* V5CsSe8 (C2/m, No. 12): r2SCAN+rVV10 heat of formation -1.08 eV per atom
* lanthanum copper oxytelluride (P4/nmm, No. 129): DFT (r2SCAN) heat of formation -2.09 eV per atom
* LiGe2Te3 (Pnma, No. 62): r2SCAN+rVV10 heat of formation -0.30 eV per atom
* Ga2Cu13 (P-1, No. 2): DFT (r2SCAN) heat of formation -0.05 eV per atom
* PdMgLaSi2 (P4/nmm, No. 129): r2SCAN+rVV10 heat of formation -0.76 eV per atom
* La7Ir5 (C2/m): DFT (r2SCAN) heat of formation -0.74 eV per atom
* Li2In2SiS6 (Cc): DFT (r2SCAN) heat of formation -1.04 eV per atom
* Mg2IrGa (P63/mmc): DFT (r2SCAN) heat of formation -0.51 eV per atom
* SnGa8 (I4/mmm, No. 139): DFT (r2SCAN) heat of formation 0.17 eV per atom
* Sc7TaB24O48 (P1): DFT (r2SCAN) heat of formation -2.81 eV per atom
* Zr4C3O (Cmmm, No. 65): DFT (r2SCAN) heat of formation -1.53 eV per atom
* Na3Ge3Mo2O12 (Ia-3d, No. 230): DFT (r2SCAN) heat of formation -1.96 eV per atom
* Hf6N (P-31c, No. 163): DFT (r2SCAN) heat of formation -0.61 eV per atom
* trirutile Cr2TeO6: r2SCAN+U+rVV10 heat of formation -1.92 eV per atom
* ζ′-SnAu5: DFT (r2SCAN) heat of formation -0.01 eV per atom; vs expt.: formation enthalpy = -34.8 kJ/mol (ζ′, hcp)
* scandium molybdate (Pbcn, No. 60): r2SCAN+U heat of formation -2.57 eV per atom
* barium orthotitanate (I4/mmm, No. 139): hybrid DFT (HSE06) heat of formation -3.09 eV per atom; vs expt.: Ba2TiO4 (P21/c): formation enthalpy = -2243 kJ/mol, or -3.3211 eV/atom (298 K)
* Ru2Ir (Cmcm): DFT (r2SCAN) heat of formation -0.05 eV per atom
* Sc3GeTe2 (P-3m1, No. 164): r2SCAN+rVV10 heat of formation -1.25 eV per atom
* PtCa4O6 (R-3c, No. 167): DFT (r2SCAN) heat of formation -2.58 eV per atom
* VTiC2 (C2/m, No. 12), no spin: DFT (r2SCAN) heat of formation -0.76 eV per atom
* Dy2Te5O13 (P-1, No. 2): r2SCAN+rVV10 heat of formation -1.93 eV per atom
* V13Mo26C26O (R3), no spin: DFT (r2SCAN) heat of formation -0.28 eV per atom
* Zn2Fe (I4/mmm, No. 139): DFT (r2SCAN) heat of formation -0.01 eV per atom
* titanium diarsenide (Pnnm, No. 58): DFT (PBEsol) heat of formation -0.71 eV per atom
* Ni8PbTl7Na8F48 (P3, No. 143): DFT (r2SCAN) heat of formation -2.31 eV per atom
* Be2Si2As3P (C2, No. 5): DFT (r2SCAN) heat of formation -0.33 eV per atom
* Al2Ag6Ca (P4/mmm, No. 123): DFT (r2SCAN) heat of formation -0.12 eV per atom
* AgB3O5 (Pna2_1, No. 33): r2SCANh heat of formation -2.21 eV per atom
* Al3ZnY2 (Fmmm, No. 69): DFT (r2SCAN) heat of formation -0.54 eV per atom
* RuLa4 (C2/m, No. 12): DFT (r2SCAN) heat of formation -0.19 eV per atom
* Cd5SeS4 (R3m, No. 160): r2SCAN+rVV10 heat of formation -0.77 eV per atom